Calculated properties

Within DFT-PBE, Mn substituting for Ru in RuPd2NiGe2 (P-4m2) (1 in 4) is found to have an a-axis lattice constant of 3.691 angstrom, a c of 6.487 angstrom, an avg. dopant–NN distance (8 neighbors) of 2.524 angstrom and a per-atom volume change ΔV/V_0 of -0.236 %.
The (11-20) surface of InGaAs2 (P3m1) (t_film = 8.3 Å) was studied in BLYP (remark: doubtful: it includes the strain energy of another functional's geometry), where its E_surf equals 0.3 J m⁻².
Within DFT-PBE, MnO (R-3m) is found to have an a-axis lattice constant of 3.183 angstrom and a c of 7.443 angstrom. When it is measured, a = 4.45 Å (NaCl type, rhombohedrally distorted).
A two-dimensional crystal of GeGaSbTe4 (R3m) (2-layer stack) was studied in rVV10 (remark: doubtful), where its near-Fermi-level density of states (DOS, window half-width ≈ 0.2 eV) equals 0.690 states/eV per atom.